Computed values

When the reaction Ru(C2H5)Cp(CO)2* → Ru(CH3CH)Cp(CO)2* + H* on Ru(0001) precovered with 3.8 NH per nm² (in-plane cell area 1.59 nm²) is calculated with rev-vdW-DF2, the TS C···H distance (bond cleavage) is 1.48 Å, the imaginary frequency of the transition state (magnitude, rigid slab) is 777 cm^-1, the net Bader charge of the adsorbate at the transition state is -0.98 e and the change in forward activation energy on including zero-point energy is -0.17 eV.